monoclinic hafnia, zirconium–calcium complex (Zr_Hf–Ca_Hf) by DFT-HSE06 -> binding energy (positive if they attract) (Ca_Hf(-2) + Zr_Hf(0) → Ca_Hf–Zr_Hf(-2)) 0.05 eV
ThCl4 (I41/amd), interstitial H by DFT-HSE06 -> transition level above valence band (+1/-1) 3.10 eV, transition level below conduction band (+1/-1) 2.21 eV